First-principles data

diamond cubic Si [Fd-3m], C on Si's site next to a vacancy of Si, charge +1, spin 1/2, about C3v symmetry, nucleus: Si with 4 Si at 2.35 to 2.41 Å, 3.75 Å from the atom with the most spin, mean of 6 alike by PBEsol on HSE06 geometries (remark: sensitive to the k-mesh; the isotropic part lacks core polarization) → isotropic hyperfine constant a(²⁹Si) -5.20 MHz, ²⁹Si anisotropic hyperfine parameter b (with A∥ = a + 2b) -1.34 MHz